Simulation summary

* amorphous Ga-Zn-O with Ga:Zn = 1:2, O atom (neighbours Zn at 1.93 Å (which has 4 O), Zn at 1.95 Å (4 O), Zn at 2.00 Å (4 O), Zn at 2.13 Å (4 O)), quenched structure 1, no defects, broadening of 1 eV, energy axis shifted so the ZnO peak matches experiment: r2SCAN with a full core hole (remark: not checked against measurements; a learned potential made the glass) cross section at the 1st of 3 maxima in the O K-edge NEXAFS spectrum 1.08 Mb, absolute height of the 2nd of 3 peaks in the oxygen K-edge absorption spectrum 0.90 Mb, O K-edge XAS peak height (absolute cross section, 3rd of 3 peaks) 0.47 Mb
* reactant complex of the gas-phase oxidative addition WCp2 + HF → WHCp2F, S = 1: ωB97X-D3(BJ) entropy minus the summed entropies of the isolated reactants, all at 1 bar and 298 K -110.0 J/(mol K), sum of Hirshfeld charges on the atoms of the first reactant 0.11 e, sum of atomic spin populations over the first reactant 1.97
* m-ZrO2, substitutional nickel on the zirconium site, charge -1, spin 1/2, about C1 symmetry, nucleus: O with 3 Zr at 2.10 to 2.21 Å and 1 Ni at 2.17 Å, 2.17 Å from the atom with the most spin: HSE06 smallest-magnitude principal value of the ¹⁷O hyperfine tensor -35.4 MHz, principal component of A(¹⁷O) with the second-largest magnitude -35.6 MHz, ¹⁷O HFC principal value Aii (greatest in magnitude) -65.6 MHz, core-polarisation term of the isotropic ¹⁷O HFCC 7.30 MHz
* amorphous SiO2 with 4.1 OH per nm², band of the antisymmetric C-H stretch of CH2 bonded to two C (mixed with the antisymmetric C-H stretch of CH2 bonded to C and Si; antisymmetric C-H stretch of CH3 bonded to C; one mode per cell) at the reacting site after the step O-H* + O-Si(nPr)Cl2* → (O)2Si(nPr)Cl* + HCl (earlier: Si(nPr)Cl3 binds at O-H and loses Cl as HCl), 1.5 nm² cell: r2SCAN+rVV10 (remark: not checked against measurements; one small patch, and a learned potential made the glass; the product may have lower forms) out-of-plane IR intensity per cell 0.0 km/mol